DFT results

the gas-phase dissociative electron attachment e⁻ + BMeCl → BCl + CH3⁻ / ωB97M-V//ωB97X-D3(BJ) (remark: not checked against measurements) / thermochemical threshold E_th(0 K) 2.65 eV